PBEsol on r²SCAN+rVV10 geometries run on (0001)-oriented wurtzite Al0.67Sc0.33N between short-circuited titanium-terminated TiN(111) electrodes, 8 cation planes thick, ordered alloy with zigzag chains of the rarer cation, rock-salt TiN strained to fit the film, abrupt single-domain model, with 1/3 N removed and 1/3 O added for each outermost cation at its top interface, polarized away from the top interface (remark: the same calculation in HSE06 missed its lab check; the electrode is strained by up to 5.6%; a band edge may be pinned at the Fermi level) finished: Φ_n (P pointing away from the interface) = 0.26 eV, Φ_n (P pointing toward the interface) = 1.54 eV, hole injection barrier at the electrode from which the polarization points away = 2.69 eV, hole barrier height for polarization directed toward the interface = 1.40 eV